r2SCAN run on La2Au2Ga [P4/mbm] finished: density of states within about 0.4 eV of the Fermi level = 0.666 states/eV per atom
v2-sregTM run on La8SbP3Te4 [R-3m] finished: density of states within about 0.4 eV of the Fermi level = 0.427 states/eV per atom
vdW-DF2 run on VIr6Rh [P4/mmm], substitutional iron impurity at the iridium site (Fe_Ir) (next to 8 Ir and 4 Rh), 1 in 24 finished: density of states within about 0.4 eV of the Fermi level = 0.963 states/eV per atom, spin polarisation near the Fermi level = -2.37 %, net spin moment of the cell = 2.559 μB, largest spin moment on one atom = 2.316 μB
HISS run on Pt3Ge2 [Cmcm], substitutional scandium impurity at the platinum site (ScPt) (10-fold site), 1 in 18 finished: density of states within about 0.4 eV of the Fermi level = 0.273 states/eV per atom
HISS run on D019 MoIr3, substitutional yttrium impurity at the iridium site (YIr), 1 in 18 finished: density of states within about 0.4 eV of the Fermi level = 0.488 states/eV per atom
r2SCAN run on BaRuO3 (barium ruthenate) [P6_3mc], substitutional fluorine impurity at the oxygen site (FO), 16.7% F finished: density of states within about 0.4 eV of the Fermi level = 0.491 states/eV per atom
BEEF-vdW run on Cu2BSe3 [Cmc2_1] finished: density of states within about 0.4 eV of the Fermi level = 0.542 states/eV per atom
PBEsol run on HfPd6Al [P4/mmm], substitutional tantalum impurity at the hafnium site (TaHf), 1 in 4 finished: density of states within about 0.4 eV of the Fermi level = 0.426 states/eV per atom